Calculations on a sheet of WSSe (-1.5% equibiaxial in-plane strain) with MS2 yield a theoretical band gap of 1.9 eV.